DFT results

Task: estimate the AMSET (on HSE06's bands) result for Sr3Ba3Sb2N2 (#194).
Answer: electron mobility in the photodiode 34.8 cm²/(V s) and hole mobility in the photodiode 60.1 cm²/(V s)

Task: estimate the AMSET (on r2SCAN's bands) result for Sc4C3 (I-43d).
Answer: electron mobility in the photodiode 247.2 cm²/(V s) and hole mobility in the photodiode 745.8 cm²/(V s)

Task: estimate the AMSET (on r2SCAN's bands) result for PbB4O7 (#31).
Answer: electron mobility in the photodiode 8.6 cm²/(V s) and hole mobility in the photodiode 3.1 cm²/(V s)

Q: What does AMSET (on HSE06's bands) give for Mg3Hg2Se5 (I-4m2)?
A: The electron mobility in the photodiode is 143.6 cm²/(V s) and the hole mobility in the photodiode is 9.5 cm²/(V s).

Q: What does AMSET (on r2SCAN's bands) give for BaPt(BO3)2 (R-3)?
A: The electron mobility in the photodiode is 2.6 cm²/(V s) and the hole mobility in the photodiode is 0.8 cm²/(V s).

Task: estimate the AMSET (on r2SCAN's bands) result for SnZrSe4 (#164) (wavelength: 780, thickness: 2000, diameter: 20, bias: 3, gap: HSE06, bands: semilocal).
Answer: electron mobility in the photodiode 52.5 cm²/(V s) and hole mobility in the photodiode 60.5 cm²/(V s)

Q: What does AMSET (on r2SCAN's bands) give for MgBi2O5 (#61)?
A: The electron mobility in the photodiode is 50.7 cm²/(V s) and the hole mobility in the photodiode is 1.2 cm²/(V s).

Q: What does AMSET (on r2SCAN's bands) give for PbS3 (#11)?
A: The electron mobility in the photodiode is 17.8 cm²/(V s) and the hole mobility in the photodiode is 11.1 cm²/(V s).

Q: What does AMSET (on r2SCAN's bands) give for Nb3SBr6Cl (P3m1)?
A: The electron mobility in the photodiode is 3.5 cm²/(V s) and the hole mobility in the photodiode is 1.4 cm²/(V s).

Task: estimate the AMSET (on r2SCAN's bands) result for HfRb2S3 (#62).
Answer: electron mobility in the photodiode 6.9 cm²/(V s) and hole mobility in the photodiode 5.6 cm²/(V s)

Q: What does AMSET (on r2SCAN's bands) give for calcite-type ScBO3 (R-3c) (wavelength: 150, thickness: 2000, diameter: 50, bias: 3, gap: HSE06, bands: semilocal)?
A: The electron mobility in the photodiode is 13.6 cm²/(V s) and the hole mobility in the photodiode is 5.1 cm²/(V s).

Q: What does AMSET (on r2SCAN's bands) give for PbFCl-type SmOCl?
A: The electron mobility in the photodiode is 24.9 cm²/(V s) and the hole mobility in the photodiode is 2.8 cm²/(V s).

Q: What does AMSET (on HSE06's bands) give for SnZrTe4 (#36)?
A: The electron mobility in the photodiode is 123.1 cm²/(V s) and the hole mobility in the photodiode is 156.6 cm²/(V s).

Q: What does AMSET (on r2SCAN's bands) give for AlBiTeCl4 (#82)?
A: The electron mobility in the photodiode is 0.2 cm²/(V s) and the hole mobility in the photodiode is 0.1 cm²/(V s).

Task: estimate the AMSET (on r2SCAN's bands) result for NaBaSbSe3 (P21/c).
Answer: electron mobility in the photodiode 19.5 cm²/(V s) and hole mobility in the photodiode 2.8 cm²/(V s)

Task: estimate the AMSET (on r2SCAN's bands) result for Bi2GeO5 (#36).
Answer: electron mobility in the photodiode 18.8 cm²/(V s) and hole mobility in the photodiode 2.9 cm²/(V s)

Task: estimate the AMSET (on r2SCAN's bands) result for InSbS3 (#62).
Answer: electron mobility in the photodiode 30.1 cm²/(V s) and hole mobility in the photodiode 5.2 cm²/(V s)

Q: What does AMSET (on r2SCAN's bands) give for HfSi2O6 (#15)?
A: The electron mobility in the photodiode is 2.4 cm²/(V s) and the hole mobility in the photodiode is 4.6 cm²/(V s).

Q: What does AMSET (on r2SCAN's bands) give for thortveitite-type Sc2Si2O7?
A: The electron mobility in the photodiode is 10.7 cm²/(V s) and the hole mobility in the photodiode is 3.8 cm²/(V s).

Task: estimate the AMSET (on HSE06's bands) result for CaGe3Se4 (#6).
Answer: electron mobility in the photodiode 53.7 cm²/(V s) and hole mobility in the photodiode 201.7 cm²/(V s)

Task: estimate the AMSET (on HSE06's bands) result for CaB2C6 (Fmm2).
Answer: electron mobility in the photodiode 326.3 cm²/(V s) and hole mobility in the photodiode 311.3 cm²/(V s)

Task: estimate the AMSET (on r2SCAN's bands) result for Ag5LaBa2Se6 (#12).
Answer: electron mobility in the photodiode 13.3 cm²/(V s) and hole mobility in the photodiode 11.7 cm²/(V s)

Q: What does AMSET (on r2SCAN's bands) give for HfGe2O6 (#15)?
A: The electron mobility in the photodiode is 46.6 cm²/(V s) and the hole mobility in the photodiode is 2.9 cm²/(V s).

Task: estimate the AMSET (on HSE06's bands) result for FePSe (#14).
Answer: electron mobility in the photodiode 38.1 cm²/(V s) and hole mobility in the photodiode 66.2 cm²/(V s)